DFT results

ZrWCoSi2(100) surface [I-4m2], 5.6 Å thick film
functional: HISS
remark: doubtful
vacuum work function: 4.48 eV

W4B3, (010)-oriented slab, roughly 8 angstroms thick
functional: vdW-DF3-opt1
vacuum work function: 4.89 eV